formula & symmetry & case & theory & remark & result & experiment \\
\hline
trigonal ZrSnSe4 & No. 164 & - & DFT-LDA & - & mean atomic volume 23.9 Å³/atom & - \\
orthorhombic ZrW3Si2Ge2 & No. 25 & - & PET-OMat-S (machine-learned potential) & doubtful: it relaxed to a cell whose proportions differ from the given one's by over 8% & VRH shear modulus G 62.37 GPa; Young's modulus (Voigt–Reuss–Hill average) 166.9 GPa & - \\
Pb2ZrTiO6 & R3m & - & r2SCAN0 & - & theoretical energy band gap 5.15 eV & - \\
rhombohedral NaYSe2 & No. 166 & lattice fixed to that of NaYS2 & GGA-PBE & - & minimum optical phonon frequency ω_min at the Γ point (imaginary modes negative) 142.7 1/cm & - \\
Ga2AlN3 & Cmc21 & -2.4% biaxial strain in the (001) plane, other dimensions held & GLLB-SC & - & m_e* 0.26 m0 & - \\
orthorhombic NbNiGe2Si2 & No. 22 & - & DFT-LDA & - & N(E) within ~0.2 eV of E_F 0.666 states/eV per atom & - \\
SnGe & F-43m & at 6 GPa & GFN1-xTB (tight binding) & - & mean atomic volume 26.2 Å³/atom & - \\
trigonal ordered Hg0.5Zn0.5O & No. 156 & - & GGA-PBE & - & mean atomic volume 14.9 Å³/atom & - \\
cubic Ni & No. 225 & - & GGA-PBEsol & - & N(E) within ~0.2 eV of E_F 1.627 states/eV per atom; Fermi velocity averaged over the Fermi surface 2.962 10⁵ m/s; spin polarisation of the electronic states near the Fermi level -79.63 %; VRH shear modulus G 109.8 GPa; Young's modulus (Voigt–Reuss–Hill average) 283.3 GPa; C44 151.1 GPa & shear modulus = 80 GPa, Young's modulus = 210 GPa (approximate), C44 = 125 GPa (cubic, single crystal, 298 K) \\
monoclinic SnSi2O6 & No. 5 & - & MACE-MPA-0 (machine-learned potential) & - & mean atomic volume 14.9 Å³/atom & - \\
C15 ZrV2 & No. 227 & (001)-plane biaxial strain: +2.4%, cell clamped out of plane & MACE-MPA-0 (machine-learned potential) & without LO-TO splitting & highest-frequency Γ mode without LO–TO splitting 127 1/cm & - \\
SnSTe & - & two-dimensional (2D) nanosheet & PW91+SOC & doubtful & electron work function 5.06 eV & - \\
hexagonal Gd3Cu8Pb4 & No. 186 & - & PBE+U & - & ΔE_f -0.14 eV/atom & - \\
monoclinic CdHg4ZnS6 & No. 8 & - & PET-OMat-S (machine-learned potential) & - & compression modulus 52 GPa & - \\
monoclinic ordered Ta0.5Nb0.5N & No. 6 & - & PET-OMAD-S (machine-learned potential) & without LO-TO splitting & highest-frequency Γ mode without LO–TO splitting 573 1/cm & - \\
monoclinic Al2Ta3C5 & No. 12 & - & GGA-PBE & - & N(E) within ~0.2 eV of E_F 0.184 states/eV per atom & - \\